Calculated properties

| formula | symmetry | system | theory | remark | result |
|---|---|---|---|---|---|
| monoclinic hafnium oxide | #14 | interstitial H atom complexed with an interstitial H atom (H_{i}–H_{i}), net magnetization 0 μB (q = +2), 1 μB (q = +1) | HSE06 | one charge is never the lowest (negative U); the pair isn't bound at some charges | transition level ε(2+/+) measured from the VBM 5.32 eV; transition level ε(2+/+) measured down from the CBM 0.40 eV |
| gaseous N2H4 | - | 10 Pa in a N2 background of 100 Pa | unimolecular rate theory on r2SCAN-D4//PBE0-D3(BJ) | the same calculation in ωB97M-V missed its lab check on main-group rates; faster routes may be missing | common logarithm of the upper bound to the total one-step unimolecular thermal decomposition rate in s⁻¹ at 100 °C -20.5; common logarithm of the upper bound to the total one-step unimolecular thermal decomposition rate in s⁻¹ at 200 °C -13.5; common logarithm of the upper bound to the total one-step unimolecular thermal decomposition rate in s⁻¹ at 300 °C -9.0; common logarithm of the upper bound to the total one-step unimolecular thermal decomposition rate in s⁻¹ at 400 °C -5.9; lower bound on decomposition temperature T_dec, defined by a total one-step unimolecular rate of 0.01 s⁻¹ 595 °C |
| amorphous mixed oxide of indium, gallium and zinc in the atomic proportions 2:1:1 | - | Ga atom (bonded to 4 O; 3.52 Å from the defect) at an O vacancy (charge +2; the missing O was bonded to 2 In and 2 Zn; nearest metals Zn at 2.2 Å, Zn at 2.4 Å, In at 2.5 Å, In at 2.7 Å and Ga at 2.9 Å) | HSE06 on r2SCAN geometries | such values missed their lab check; a learned potential made the glass; includes a lasting rearrangement of the glass | ⁷¹Ga quadrupolar coupling constant C_Q 22.9 MHz |
| gaseous ZrCl2(OMe)⁻ | - | anion of: dichloro(methoxo)zirconium | ωB97M-V//ωB97X-D3(BJ) | - | spin multiplicity of the ground state 1 |
| a-GaZnO (Ga:Zn = 1:2) | - | O atom (bonded to 1 Ga and 2 Zn; 3.28 Å from the defect) at interstitial H (charge +1; as a hydroxyl; nearest metals Zn at 2.3 Å, Ga at 2.4 Å, Ga at 2.8 Å, Zn at 3.0 Å and Zn at 3.1 Å) | r²SCAN | such values missed their lab check; a learned potential made the glass; includes a lasting rearrangement of the glass | C_Q(¹⁷O) 5.28 MHz; η (EFG) 0.24 |
| monoclinic InGaZnO4 (IGZO) | #10 | vanadium atom occupying a Ga lattice site, ordered cation arrangement, net magnetization 0 μB (q = +2), 1 μB (q = +1) | DD-r2SCAN | - | transition level ε(2+/+) measured from the VBM 1.83 eV; transition level ε(2+/+) measured down from the CBM 2.25 eV |
| amorphous In-Ga-Zn oxide (In:Ga:Zn = 2:3:1) | - | In atom (neighbours O at 2.08, 2.16, 2.21, 2.21, 2.22 and 2.22 Å; nearest metal In at 3.28 Å; 2.65 Å from the defect) at interstitial H (charge +1; as a hydroxyl; nearest metals Ga at 2.4 Å, In at 2.6 Å, In at 2.9 Å, Zn at 3.0 Å and Ga at 3.1 Å) | HSE06 ΔSCF on r2SCAN geometries | not checked against measurements; a learned potential made the glass; includes a lasting rearrangement of the glass; without the cell's charged background, about 0.2 eV higher per unit of positive charge | In 3d core-level binding energy shift relative to the In average in the defect-free film -0.20 eV |
| krypton–rhenium neutral-atom pair in isolation | - | zero of energy at infinitely separated atoms, lowest electronic state obtained | scalar-relativistic ωB97M-V | not checked against measurements; lacks spin-orbit coupling, which matters here | V(r = 1.1 Å) 145.7 eV; V(r = 1.2 Å) 95.24 eV; V(r = 1.3 Å) 63.40 eV; V(r = 1.4 Å) 42.56 eV; V(r = 1.5 Å) 28.74 eV; V(r = 1.6 Å) 19.61 eV |
| the reaction AlH2(CH2CHCH2)* → AlH(CH2CHCH2)* + H* on Al/Ni-terminated NiAl(110) | - | - | RPBE//rev-vdW-DF2 | - | forward barrier Ea,fwd, referenced to the adsorbed reactant 0.03 eV; ETS relative to the gas-phase reactant -1.27 eV |
| 4H-silicon carbide | - | B atom occupying a C lattice site (BC), C_k site, net magnetic moment 1 μB when the charge is 0 and 0 μB when it is -1 | HSE06 | such values missed their lab check | Franck–Condon shift dFC in charge state 0, from the geometry of charge state -1 0.34 eV; S (q = 0, from the q = -1 geometry) 4.8; effective mode energy in charge state 0, one-dimensional 0/-1 configuration coordinate 61 meV; Franck–Condon shift dFC in charge state -1, from the geometry of charge state 0 0.42 eV; S (q = -1, from the q = 0 geometry) 5.4; effective mode energy in charge state -1, one-dimensional 0/-1 configuration coordinate 71 meV |
| a-InGaO (In:Ga = 1:5) | - | O vacancy (charge +1; the missing O was bonded to 1 In and 2 Ga; nearest metals Ga at 1.6 Å, Ga at 1.7 Å, In at 2.6 Å, Ga at 3.3 Å and In at 3.7 Å) | r²SCAN | not checked against measurements; a learned potential made the glass; this form is never the stable one in HSE06 | rms EPR linewidth ΔB_rms (whole pattern, In, Ga and H hyperfine structure) 80.0 mT; root-mean-square width of the entire electron spin resonance spectrum arising from indium, gallium and hydrogen hyperfine interactions (neglecting the nucleus that broadens it most) 30.4 mT; PR_spin (fraction of cell, ≈180 atoms) 0.037 |
| suspended 8-cation-layer-thick TiO2 membrane cut parallel to the (100) plane of anatase (I41/amd) | - | relaxed in-plane lattice parameters, as-cut surface areas, clean surfaces | r2SCAN+rVV10 | not checked against measurements | surface energy per unit area (mean of both faces) 0.95 J/m²; size of the vacuum-level shift from one face to the other 0.00 eV |
| gaseous GaBr3(NCMe)⁺ | - | doublet, cation of: (acetonitrile)tribromogallium | ωB97X-D3(BJ) | - | min. Ga-Br distance (centre to ligand) 2.219 Å; longest Ga–Br distance from the central atom to a ligand 2.353 Å; gallium–nitrogen distance 1.974 Å; smallest ∠(Br–Ga–Br) 76 °; widest Br–Ga–Br angle 127 °; smallest Br–Ga–N valence angle 106 ° |
| gaseous RuCp(CO) | - | name: carbonyl(cyclopentadienyl)ruthenium | ωB97X-D3(BJ) | - | energy of zero-point vibrations 2.522 eV |
| OH-terminated amorphous Al2O3 (7.2 OH nm⁻²) | - | reaction O-[C3H9Si]* + MoF6 → O-MoF5* + [C3H9Si]F at a full inhibitor layer of (dimethylamino)trimethylsilane (bound by SiMe3(NMe2) + H* → SiC3H9* + C2H7N; 2.7 per nm²), less one molecule per cell,, surface cell area 1.11 nm² | optB88-vdW//r2SCAN+rVV10 | not checked against measurements; an unconfirmed saddle; one patch of a glass that a learned potential made; the slab has a lower form | ETS − E(separated reactants) 0.11 eV; activation energy Ea referenced to the adsorbed state 1.07 eV |
| 180° polarization domain wall on (11-20) in wurtzite-structure CuBr | - | {11-20} inversion domain boundary, biaxially strained by -3% in the plane normal to [0001] | r2SCAN+rVV10 | not checked against measurements | domain-to-domain polarization change, ΔP 69.3 μC cm⁻² |